Simulation summary

| formula | space group | functional | result |
|---|---|---|---|
| Mo4 Nb2 V1 W2 | C2/m, monoclinic | DFT (r2SCAN) | width of hyperbolic range 0.00 eV; mean interband ε2 from 800 to 2500 nm 39 |
| Ag2 Cu1 F8 Y1 | P-1, triclinic | r2SCAN+U | states at the Fermi level 0.32 per eV per atom |
| Co2 Mg1 O6 Sb1 | R3, rhombohedral | r2SCAN+U | magnetisation 0.34 T |
| Cl3 Li1 Rb2 | Cmcm, orthorhombic | r2SCAN+rVV10 | distance to the next valence band 0.00 eV |
| SrNiAs | P63/mmc | DFT (r2SCAN) | field gradient Vzz (Sr) -3.80 ×10²¹ V/m²; field gradient's asymmetry (Sr) 0.00; quadrupole coupling size (Sr) 28.0 MHz; highest NQR line (Sr) 4.67 MHz; field gradient Vzz (As) -2.24 ×10²¹ V/m²; field gradient's asymmetry (As) 0.00 |
| Ca7 Mn6 O23 Sr1 Ti2 | P1, triclinic | r2SCAN+U | bulk modulus 169 GPa |
| CoPd6Cu | Fm-3m | DFT (r2SCAN) | bulk modulus 175 GPa |
| Cl5 Na1 Rb1 Sc1 | C2/c, monoclinic | r2SCAN+rVV10 | mean Bader basin volume (Rb) 28.9 Å³; mean Bader basin volume (Na) 10.2 Å³; mean Bader basin volume (Sc) 9.6 Å³; mean Bader basin volume (Cl) 34.8 Å³ |